DFT results

At the DFT-PBEsol level, ordered LiGa0.75Al0.25Ge [P-4m2, No. 115] shows a shear modulus G of 47.9 GPa and an elastic modulus of 112 GPa.
According to r²SCAN0, Ca1 F6 Li1 Nd1 [P3, No. 143] (remark: 4f levels left out) has a calculated band-gap energy of 11.65 eV.
At the r²SCAN+U+rVV10 level, Bi2 Hf1 Ni1 O6 [P21/m, No. 11] shows a formation enthalpy of -2.06 eV per atom.
According to r²SCAN+rVV10, Ga1 Mo1 Sb1 Se5 [P21/c, No. 14] has a calculated band-gap energy of 1.03 eV.